{"compound": "C13H16Ru", "space_group": "P-1", "system": "under 2 GPa pressure", "method": "HSE06+D3(BJ)", "remark": "without LO-TO splitting", "highest optical phonon frequency at Γ [cm⁻¹]": 3256}
{"compound": "Ta3SBr7", "space_group": "Cm", "system": "uniaxial strain ε = +3% along [010]", "method": "r2SCAN+D3(BJ)", "V/N [Å³ per atom]": 25}
{"compound": "Ta2PtSiGe", "space_group": "I4/m", "method": "r2SCAN+SOC", "V/N [Å³ per atom]": 15}
{"compound": "CH7N7O4", "space_group": "Pc", "system": "-3% biaxial strain in the (001) plane, other dimensions held", "method": "r2SCAN+D3(BJ)", "remark": "doubtful", "hole conductivity effective mass (directional harmonic mean) [mₑ]": 3.994}